Sn4In8Cd3RuAs16 (I-4m2, tetragonal), (110) face; r²SCAN+rVV10; E_surf: 0.9 J/m2
ZrHg3Mg8S12 (P1, triclinic), (01-1) face; DFT (r2SCAN); E_surf: 0.5 J/m2
ordered Sc0.25In0.75N (Cm, monoclinic), (31-3) face; DFT (r2SCAN); E_surf: 1.6 J/m2
GaNi2 (P63/mmc, hexagonal), (11-24) face, spin polarisation off; DFT (r2SCAN); E_surf: 1.9 J/m2
IrNaSe2 (P-3m1, trigonal), (10-13) face; r²SCAN+rVV10; E_surf: 0.8 J/m2
Ta3Sb (Pm-3n, cubic), (111) face; DFT (r2SCAN); E_surf: 2.2 J/m2
Cu2ZnSiSeS3 (Pc), (110) surface; DFT (r2SCAN); E_surf: 0.4 J/m2
B2 AlIr (Pm-3m, cubic), (221) face; DFT (r2SCAN); E_surf: 2.4 J/m2
MgCsBr3 (P63/mmc, hexagonal), (10-10) face; r²SCAN+rVV10; E_surf: 0.2 J/m2
Ag3YTe3 (R-3, rhombohedral), (01-12) face; DFT (r2SCAN); E_surf: 0.4 J/m2
BaMg6O17P4 (R-3m, rhombohedral), (11-20) face; DFT (r2SCAN) (remark: perhaps lowered by a distortion); E_surf: 0.7 J/m2
ordered AgCd0.5Zn0.5 (P4/mmm, tetragonal), (001) face; DFT (r2SCAN); E_surf: 1.1 J/m2
TiSn15O32 (Fmmm), (211) surface; DFT (r2SCAN); E_surf: 1.7 J/m2
antiperovskite SnSc3C, (100) face; DFT-PBEsol; E_surf: 1.5 J/m2
SnTi7Zn16O32 (C2/m, monoclinic), (22-1) face; DFT (r2SCAN); E_surf: 1.0 J/m2
BiMg3Sb (P3m1, trigonal), (11-20) face; r²SCAN+rVV10; E_surf: 0.7 J/m2